At the RPBE at r2SCAN's lattice level, the complex formed by interstitial hydrogen and substitutional germanium (H_i–Ge_Si) in diamond cubic elemental silicon (space group Fd-3m) (charge -1, C3v symmetry, local vibrational mode: the 2nd highest of 2, a bend or wag of H across its bond to Si, 2-fold degenerate) shows a harmonic frequency calculated in the 64-atom host supercell with one k-point of 773 cm^-1. At the r2SCAN+rVV10 level, the band of the symmetric N-C stretch of CH3 bonded to N (mixed with the rock of CH3 bonded to N; 3 modes per cell) at the reacting site after the step Ge-H* + Hf(NMe2)4 → Ge-Hf(NMe2)3* + HNMe2 on H-terminated Ge(100)-(2×1) (one H per dimer atom) (slab model with a cell area of 1.3 nm²) (remark: the product may have lower forms) shows a harmonic band position averaged over modes with intensities as weights of 958 cm^-1 and a harmonic band position after H → D exchange of 830 cm^-1. At the rev-vdW-DF2 level, the band of the rock of CH3 bonded to Si (mixed with the bend of OH bonded to two Al; the highest in wavenumber of 3 such; 4 modes per cell) at the reacting site after the step O-H* + SiMe3(NMe2) → O-SiMe3* + HNMe2 on hydroxylated α-Al2O3(0001) (15.3 bridging OH/nm²) (slab model with a cell area of 1.4 nm²) (remark: such values missed their lab check in r2SCAN+rVV10; the product may have lower forms) shows a harmonic band position averaged over modes with intensities as weights of 822 cm^-1. At the r2SCAN level, the complex formed by gallium incorporated on the silicon sublattice and carbon incorporated on the silicon sublattice (GaSi–CSi) in low quartz (silicon(IV) oxide) (charge -1, C1 symmetry, local vibrational mode: the 3rd highest of 5, in a phonon gap) (remark: its lab check passed, but had no case like this) shows a harmonic frequency of 950 cm^-1, a harmonic LVM frequency (defect carbon as ¹³C instead of ¹²C) of 939 cm^-1 and a harmonic vibrational frequency with ¹⁸O substituted for ¹⁶O at an O site 1.43 Å from the defect C atom of 931 cm^-1. According to RPBE at r2SCAN's lattice, interstitial H next to interstitial O in monoclinic ZrO2 (space group P21/c) (charge -1, C1 symmetry, local vibrational mode: the 2nd highest of 3, a bend or wag of H across its bond to O) has a harmonic frequency of 967 cm^-1. According to RPBE at r2SCAN's lattice, As on Ga's site next to C on As's site in zinc-blende GaAs (space group F-43m) (charge -1, C3v symmetry, local vibrational mode: the 2nd highest of 2) (remark: the cell may be too small) has a harmonic frequency calculated in the 64-atom host supercell with one k-point of 447 cm^-1. At the r2SCAN+rVV10 level, the band of the twist of NH2 bonded to two Ru (one mode per cell) at the reacting site after the step NH3 → NH2* + H* (NH3 dissociates at a bond to H) on adsorbate-free Ru(0001) (slab model with a cell area of 1.0 nm²) (remark: such values missed their lab check in r2SCAN+rVV10; the product may have lower forms) shows a harmonic vibrational frequency of 629 cm^-1 and a harmonic band position after H → D exchange of 448 cm^-1. According to RPBE at r2SCAN's lattice, N on O's site next to a vacancy of O in wurtzite ZnO (space group P63mc) (charge -1, Cs symmetry, local vibrational mode: the highest of 3) (remark: its lab check passed, but had no case like this) has a harmonic frequency of 629 cm^-1. At the r2SCAN level, the complex formed by interstitial nitrogen and chlorine incorporated on the carbon sublattice (N_i–Cl_C) in 4H-carborundum (4H polytype, charge 0, Cs symmetry, further mode above the host's phonon bands: the only one, largest on a C with 4 Si as neighbours) shows a harmonic frequency of 1050 cm^-1. At the HSE06 at r2SCAN's lattice level, Sc on Al's site next to interstitial H in wurtzite AlN (space group P63mc) (charge -1, Cs symmetry, local vibrational mode: the highest of 3, mainly a stretch of Sc-H) shows a harmonic frequency of 1769 cm^-1. According to r2SCAN+rVV10, the band of the free N-H stretch of hydrogen-bonded NH2 bonded to Hf and Si (one mode per cell) at the reacting site after the step N-H* + Hf(OMe)4 → N-Hf(OMe)3* + MeOH on (0001) face of beta-Si3N4 carrying 6.0 NH2 sites and 6.0 NH sites per nm² (slab model with a cell area of 1.5 nm²) (remark: such values missed their lab check in r2SCAN+rVV10; the product may have lower forms) has a harmonic vibrational frequency of 3493 cm^-1 and a harmonic band position after H → D exchange of 2560 cm^-1. At the r2SCAN level, the complex formed by an oxygen monovacancy and nitrogen incorporated on the oxygen sublattice (VO–NO) in bixbyite diindium trioxide (space group Ia-3) (charge +1, C1 symmetry, local vibrational mode: the only one) (remark: its lab check passed, but had no case like this) shows a harmonic frequency of 678 cm^-1 and a harmonic LVM frequency (defect nitrogen as ¹⁵N instead of ¹⁴N) of 660 cm^-1. At the ωB97X-D3(BJ) level, gaseous GaOI (name: iodooxogallium) shows a harmonic vibrational frequency of mode 1 of 4 (ascending order) of 141 cm^-1, a harmonic vibrational frequency of mode 2 of 4 (ascending order) of 141 cm^-1, a harmonic vibrational frequency of mode 3 of 4 (ascending order) of 278 cm^-1 and a harmonic vibrational frequency of mode 4 of 4 (ascending order) of 965 cm^-1. According to ωB97X-D3(BJ), gaseous YBr3⁻ (doublet, anion of: yttrium tribromide) has a harmonic vibrational frequency of mode 1 of 6 (ascending order) of 32 cm^-1, a harmonic vibrational frequency of mode 2 of 6 (ascending order) of 44 cm^-1, a harmonic vibrational frequency of mode 3 of 6 (ascending order) of 47 cm^-1, a harmonic vibrational frequency of mode 4 of 6 (ascending order) of 185 cm^-1, a harmonic vibrational frequency of mode 5 of 6 (ascending order) of 252 cm^-1 and a harmonic vibrational frequency of mode 6 of 6 (ascending order) of 253 cm^-1. At the RPBE at r2SCAN's lattice level, the complex formed by nitrogen incorporated on the oxygen sublattice and carbon incorporated on the oxygen sublattice (NO–CO) in ordered Hf0.5Zr0.5O2 (space group Pc) (polar orthorhombic phase, Hf and Zr in alternate (001) planes, charge +1, at a 4-fold site of O, C1 symmetry, local vibrational mode: the only one, mainly a stretch of N-C) (remark: its lab check passed, but had no case like this) shows a harmonic frequency of 1350 cm^-1. According to r2SCAN, the complex formed by interstitial hydrogen and oxygen incorporated on the sulfur sublattice (H_i–O_S) in 2H-moly disulfide (2H polytype, at the measured lattice, charge +1, C3v symmetry, local vibrational mode: the 2nd highest of 3, a bend or wag of H across its bond to O, 2-fold degenerate) has a harmonic frequency of 787 cm^-1, a wavenumber ν̃ in the harmonic approximation for ²H on the defect's H site of 605 cm^-1 and a harmonic vibrational frequency with ¹⁸O substituted for ¹⁶O at the defect O atom of 781 cm^-1. According to ωB97X-D3(BJ), gaseous HfI3⁺ (singlet, cation of: hafnium triiodide) has a harmonic vibrational frequency of mode 1 of 6 (ascending order) of 42 cm^-1, a harmonic vibrational frequency of mode 2 of 6 (ascending order) of 52 cm^-1, a harmonic vibrational frequency of mode 3 of 6 (ascending order) of 54 cm^-1, a harmonic vibrational frequency of mode 4 of 6 (ascending order) of 217 cm^-1, a harmonic vibrational frequency of mode 5 of 6 (ascending order) of 264 cm^-1 and a harmonic vibrational frequency of mode 6 of 6 (ascending order) of 265 cm^-1. According to RPBE at r2SCAN's lattice, N on O's site next to N on O's site in monoclinic HfO2 (space group P21/c) (charge +1, at a 3-fold site of O, C1 symmetry, local vibrational mode: the only one, mainly a stretch of N-N) (remark: its lab check passed, but had no case like this) has a harmonic frequency of 1107 cm^-1. According to r2SCAN+rVV10, the band of the bend of OH bonded to Si (the highest in wavenumber of 3 such; 2 modes per cell) on amorphous Si2N2O slab bearing 1.7 NH2, 3.4 OH and 3.4 NH per square nanometer of surface (slab model with a cell area of 1.2 nm²) (remark: such values missed their lab check in r2SCAN+rVV10; one small patch, and a learned potential made the glass) has a harmonic band position averaged over modes with intensities as weights of 1012 cm^-1.